First-principles data

Crystal & Space group & Case & Functional & Remark & Result \\
\hline
clean Ge(001)-2×1 & - & band of the rock of SiH3 bonded to Si (2 modes per cell) at the reacting site after the step Si2H6(g) → Si2H5* + H* (at neighbouring atoms of two dimers in one row (bare Ge and bare Ge)), 2.6 nm² cell & DFT-PBEsol & the product may have lower forms & intensity-weighted ⟨ν̃_harm⟩ 472 cm-1 \\
hydroxylated monoclinic HfO$_2$($\bar{1}$11) with terminal and bridging OH densities of 2.3 and 2.3 nm⁻² respectively & - & band of the bend of OH bonded to two Hf (the 3rd highest in wavenumber of 5 such; one mode per cell) at the reacting site before the step O-H* + O-HfCl3* → (O)2HfCl2* + HCl (earlier: HfCl4 binds at O-H and loses Cl as HCl), cell covering 1.3 square nanometres & DFT-PBEsol & such values missed their lab check in r2SCAN+rVV10 & ω$_{harm}$ 733 cm-1 \\
α-quartz silicon dioxide & No. 154 & substitutional C on the Si site neighboring an O self-interstitial (C$_\text{Si}$–O$_\text{i}$), charge +1, C1 symmetry, local vibrational mode: the 2nd highest of 2 & RPBE at r2SCAN's lattice & its lab check passed, but had no case like this & harmonic vibrational wavenumber 1438 cm-1 \\
Si(100)-(2×1) with coadsorbed OH and H (one pair per dimer, all OH along one edge of the dimer row) & - & band of the rock of CH3 bonded to C (mixed with the N-C stretch of CH2 bonded to C and N; the 2nd highest in wavenumber of 3 such; 3 modes per cell) at the reacting site after the step O-H* + Hf(NEtMe)4 → O-Hf(NEtMe)3* + HNEtMe, cell covering 1.2 square nanometres & DFT-PBEsol & the product may have lower forms & intensity-weighted ⟨ν̃_harm⟩ 881 cm-1 \\
ordered Hf$_{0.5}$Zr$_{0.5}$O$_2$ & No. 7 & substitutional C on the O site neighboring substitutional Si on the Hf site (C$_\text{O}$–Si$_\text{Hf}$), polar orthorhombic phase, Hf and Zr in alternate (001) planes, charge +4, at a 4-fold site of O, C1 symmetry, local vibrational mode: the 5th highest of 5 & DFT-r2SCAN & its lab check passed, but had no case like this; may lie within the host's longitudinal optical band & harmonic vibrational wavenumber 813 cm-1; harmonic wavenumber ν̃ with the defect's carbon-12 atom replaced by carbon-13 809 cm-1; wavenumber ν̃ in the harmonic approximation (Si-30 replacing Si-28 on the defect's Si site) 811 cm-1; harmonic LVM frequency with one ¹⁶O located 1.68 Å from the defect Si replaced by ¹⁸O 797 cm-1 \\
β-trisilicon tetranitride & No. 176 & substitutional C on the Si site neighboring a H interstitial (C$_\text{Si}$–H$_\text{i}$), charge +1, C1 symmetry, local vibrational mode: the 5th highest of 5, mostly of atoms other than the defect's H and C, in a phonon gap & DFT-r2SCAN & its lab check passed, but had no case like this & harmonic vibrational wavenumber 786 cm-1; harmonic wavenumber with deuterium substituted for the hydrogen atom of the defect 771 cm-1 \\
otherwise H-covered 3C-SiC(001)-2×1 & - & band of the bend of SiH bonded to two C and Si (the higher in wavenumber of 2 such; one mode per cell) at the reacting site after the step C2H2(g) → C2H2* (at the two atoms of one dimer (bare Si and bare Si)), 1.5 nm² cell & rev-vdW-DF2 & the product may have lower forms; less sure, as it couples to atoms that were held & ω$_{harm}$ 728 cm-1 \\
corundum (aluminium oxide) & - & H interstitial neighboring an O self-interstitial (H$_\text{i}$–O$_\text{i}$), charge -1, C1 symmetry, local vibrational mode: the 5th highest of 5 & DFT-r2SCAN & its lab check passed, but had no case like this; may lie within the host's longitudinal optical band & harmonic vibrational wavenumber 902 cm-1; harmonic frequency ω with the defect oxygen atom labeled as ¹⁸O instead of ¹⁶O 895 cm-1 \\